First-principles data

- KLaHfFeO6 in F-43m: PBEsol E_f -2.63 eV atom⁻¹
- La2PbGeO6 in P4/mmm: PBEsol E_f -1.97 eV atom⁻¹
- HfCoNiSi2 in No. 22, F222 order: PET-OMat-S (machine-learned potential) E_f -0.74 eV atom⁻¹
- Mg3Ag2Se4 in No. 215: PBEsol E_f -0.77 eV atom⁻¹
- ZrMoTe4 in No. 31: LDA (remark: doubtful: it includes the strain energy of another functional's geometry) E_f -0.48 eV atom⁻¹
- Sr2SnTiO6 in No. 25: PBEsol E_f -2.76 eV atom⁻¹
- ScZnAlC2 in No. 115: PBEsol E_f 0.34 eV atom⁻¹
- zincblende WN: SCAN (remark: doubtful: it includes the strain energy of another functional's geometry) E_f 0.31 eV atom⁻¹ [observed: WN (phase not stated): formation enthalpy -24 kJ/mol, or -0.124 eV/atom]
- CuZn5O6 in No. 156: PBEsol E_f -1.28 eV atom⁻¹
- Zn6SSe4Te in No. 156: AM05 (remark: doubtful: it includes the strain energy of another functional's geometry) E_f -0.61 eV atom⁻¹
- NbRh in No. 51: SevenNet-l3i5 (machine-learned potential) E_f -0.40 eV atom⁻¹
- Mo6TiPt in No. 200: PBE (remark: doubtful: it includes the strain energy of another functional's geometry) E_f -0.09 eV atom⁻¹
- Zr2N2O in No. 139: LDA (remark: doubtful: it includes the strain energy of another functional's geometry) E_f -2.44 eV atom⁻¹
- TiWCu2 in No. 123: revPBE (remark: doubtful: it includes the strain energy of another functional's geometry) E_f 0.23 eV atom⁻¹
- InGe in I-4m2: PET-OMAD-S (machine-learned potential) E_f 0.16 eV atom⁻¹
- TaReS4 in No. 187: PBE (remark: doubtful: it includes the strain energy of another functional's geometry) E_f -0.72 eV atom⁻¹
- pyrochlore Pb2Ta2O7: PBEsol (remark: doubtful: it includes the strain energy of another functional's geometry) E_f -2.39 eV atom⁻¹
- Ti2SiGe3 in No. 8: r2SCAN E_f -0.13 eV atom⁻¹
- TiSiO4 in C2: PBE (remark: doubtful: it includes the strain energy of another functional's geometry) E_f -2.84 eV atom⁻¹
- Mg2PBr in No. 156: PET-MAD-S 1.6 (machine-learned potential) E_f -1.16 eV atom⁻¹
- Ga3NPAs in No. 156: TPSS (remark: doubtful: it includes the strain energy of another functional's geometry) E_f -0.17 eV atom⁻¹
- TaNb2WO8 in No. 35: r2SCAN E_f -2.58 eV atom⁻¹
- Sc4YInN6 in C2/m: PET-MAD-S 1.6 (machine-learned potential) E_f -1.78 eV atom⁻¹
- Cs2SnGeCl6 in No. 6: LDA E_f -1.55 eV atom⁻¹